Simulation summary

Compound	Space group	System	Functional	Remark	Result
amorphous In-Ga-O with In:Ga = 3:1	-	In atom (bonded to 6 O; 2.83 Å from the defect) at an O vacancy holding two H (charge +2; as one H on metal and a hydroxyl; the missing O was bonded to 4 In; nearest metals In at 2.2 Å, In at 2.2 Å, In at 2.2 Å, In at 2.7 Å and In at 3.8 Å)	DFT-r2SCAN	not checked against measurements; a learned potential made the glass; without the cell's charged background, about 0.2 eV higher per unit of positive charge; with the core hole its sign may differ	initial-state In 1s core-level shift (CLS) from the mean In binding energy in the defect-free film 0.33 eV; initial-state chemical shift of the In 1s XPS binding energy from the same atom's defect-free value 0.40 eV
short-circuited bottom SrRuO₃(001) (SrO-terminated) / tetragonal P4mm PbTiO₃(001) / top Ag(001) capacitor	-	17 cation planes thick, ending in TiO2, cubic perovskite SrRuO3 and fcc Ag strained to fit the film, abrupt single-domain model, polarized away from the top interface, reached by spontaneous reversal from the opposite polarity	PBEsol on r2SCAN+rVV10 geometries	the same calculation in HSE06 missed its lab check; the top electrode is strained by up to 5.0%; sensitive to the k-mesh; carriers spilled into the film in r2SCAN+rVV10, so barriers and fields reflect a pinned band edge, not the interface	φBn at the interface where P points from the electrode into the film 0.75 eV; n-type SBH (polarization into the interface) -0.32 eV; hole Schottky barrier height with polarization pointing away from the interface 0.88 eV; φBp at the interface where P points from the film into the electrode 1.95 eV
diamond cubic silicon	-	Au_Si-Te_Si pair, charge +1, spin 1, about C3v symmetry, nucleus: Si with 3 Si at 2.32 to 2.34 Å and 1 Au at 2.40 Å, 2.4 Å from the atom with the most spin, mean of 3 alike	r2SCAN on HSE06 geometries	the ground state is unsure; the isotropic part lacks core polarization	isotropic part of the ²⁹Si hyperfine tensor -41.5 MHz; ²⁹Si anisotropic HFCC A_aniso (A∥ = A_iso + 2A_aniso) -14.4 MHz
hydroxylated monoclinic HfO₂(-111) surface (2.3 terminal OH/nm², 2.3 bridging OH/nm²)	-	surface Hf atom (bonded to 6 O and H; 1.6 Å below the adsorbate-free surface's top heavy atom) beside the adsorbed product of the step O-SiH2(NHtBu)* + H2O → O-SiH2(OH)* + tBuNH2 (earlier: SiH2(NHtBu)2 binds at O-H and loses NHtBu as tBuNH2), coverage 0.76 per nm²	r2SCAN on r2SCAN+rVV10 geometries	the product may have lower forms	ground-state Bader charge of Hf 2.61 e; atoms-in-molecules (AIM) charge on Hf with the core vacancy present and its charge counted 2.73 e
single Os adatom at a B-type step on Os(0001)	-	-	DFT-PBEsol	the same calculation in r2SCAN+rVV10 missed its lab check on barriers	Ed on the upper terrace (hop mechanism) 0.860 eV; energy barrier for hops parallel to the step, at its lower edge 1.049 eV; interlayer hopping barrier Ea, upper step edge → lower terrace 0.635 eV; Ehrlich–Schwoebel barrier for hopping (step-descent saddle energy minus terrace saddle energy) -0.094 eV; descent saddle-point energy for the exchange mechanism, relative to the upper-edge adsorption site 1.000 eV; Ehrlich–Schwoebel barrier for exchange (step-descent saddle energy minus terrace saddle energy) 0.271 eV
Re at the metal/ceramic-type coincidence boundary joining Cu(111) to the Si-terminated (111) face of 3C-SiC	-	one solute atom per 0.72 nm², matched at 13:9 surface cells, rotated by 13.9°, SiC strained by -1.4% and -1.4%	DFT-PBEsol	the same calculation in r2SCAN missed its lab check; an idealized interface, with no sites tried inside the SiC; the conductor would break within itself first; includes a transfer of charge that parted faces wouldn't have	Rice-Wang change in cleavage work per impurity atom (negative when embrittling), impurity left on the SiC side of the cleaved interface 1.08 eV
Cu₂Al₃	P-3m1	isolated 1.14 nm thick (10-10) slab, 10 atomic layers, both faces Al-terminated, 300 K, current along [1-210]	RPBE on rescaled r2SCAN geometries	not checked against measurements	width-normalised ballistic conductance for a chemical potential shift of -0.2 eV 10.1 G₀/nm; width-normalised ballistic conductance for a chemical potential shift of -0.1 eV 9.79 G₀/nm; width-normalised ballistic conductance for a chemical potential shift of +0.1 eV 9.20 G₀/nm; width-normalised ballistic conductance for a chemical potential shift of +0.2 eV 10.4 G₀/nm
α-Al₂O₃(1-102) after hydroxylation, with 4.1 OH/nm² in terminal and 4.1 OH/nm² in bridging positions	-	C atom (bonded to 2 H, O and C) of intact adsorbed EtOH, coverage 0.82 per nm²	r2SCAN ΔSCF on r2SCAN+rVV10 geometries	-	C 1s core ionization energy (relative to the vacuum level of the surface with no adsorbate, calibrated using one experimental peak) 291.80 eV
In₂O₃ in the amorphous state	-	O atom (bonded to 3 In; 3.17 Å from the defect) at an O vacancy holding two H (charge 0; as two H on metals; the missing O was bonded to 4 In; nearest metals In at 2.1 Å, In at 2.2 Å, In at 2.4 Å, In at 2.9 Å and In at 3.9 Å)	HSE06 on r2SCAN geometries	such values missed their lab check; a learned potential made the glass	¹⁷O quadrupolar coupling constant C_Q 5.96 MHz
wurtzite AlN with 16.7% Zn and 16.7% Ti on the cation sublattice	-	(0001) film at +3% biaxial strain, one quasi-random Al32Zn8Ti8N48 cell, uniform polarization reversal through the layered hexagonal structure	r2SCAN+rVV10	not checked against measurements	polarisation switching barrier 142.1 meV per formula unit; reaction energy of polarization switching, E_final − E_initial, without dopant rearrangement -2.5 meV per formula unit; switched charge density along c divided by two (Ps) 113.0 μC cm⁻²
F diffusion along the Σ11 (113)[1-10] symmetric tilt grain boundary in bcc Mo	-	-	DFT-r2SCAN	this method missed its lab check	F_i migration barrier, [1-10] direction 0.35 eV; F_i migration barrier, [33-2] direction 2.65 eV
HfZrO₄ (HZO)	Pc	C_O-Mg_Hf pair, an ordered alloy, in its lowest form at each charge	DFT-HSE06	the supercell may bias an open shell's anisotropy; a charge isn't stable at this strain; not checked against measurements	Fermi level above EV at which the stable charge state changes between +2 and -1, with +2% biaxial strain in the (001) plane 3.708 eV
third transition state in the aqueous cleavage of the Si-O bond of Si-OH at a bridgehead of the cage Si(OSiH2O)3SiH (a cluster model of SiO2) by H3PO4	-	3 further explicit waters, etchant at 1 mol/L, associative path; at this point: Si-O breaks	ωB97M-V/SMD//B3LYP-D4	-	bond order (Wiberg) of the Si–O linkage to the departing fragment 0.22; central Si atomic charge (IAO) 1.89 e; IAO partial charge of the leaving oxygen atom -0.73 e
amorphous Ni3Si	-	melt-quenched, begun with parallel moments	DFT-PBEsol	one sample is partly crystalline; a learned potential made the glass	closest Si···Si contact 2.45 Å; shortest Si–Ni nearest-neighbor distance 2.14 Å; closest Ni···Ni contact 2.27 Å
reconstructed bare β-Si₃N₄(0001)	-	one impact of a neutral 75 eV Ar atom, incident along the normal, aimed at a point 0.1 Å from the highest Si atom, on a line that passes 0.10 Å from Si 0.6 Å below the top and 1.66 Å from N at the top, slab at 0 K, at the moment of the greatest force on the projectile	r2SCAN molecular dynamics	the slab is thin for this impact; one trajectory, not a mean	depth z of the projectile (z = 0 at the topmost host atom, z > 0 below) -0.47 Å
pristine Pd(111)	-	ordered monolayer of the amine C4H11N (R-NH2 → RNH2*, R = butyl)	r2SCAN+rVV10 on rev-vdW-DF2 geometries	not checked against measurements; r2SCAN+rVV10's magnetism here may be an artefact; a small difference, which magnifies errors	incremental reaction energy per added molecule (3.81 → 4.36 nm⁻², negative if exothermic) -0.6 eV; incremental reaction energy per added molecule (4.36 → 5.09 nm⁻², negative if exothermic) -0.8 eV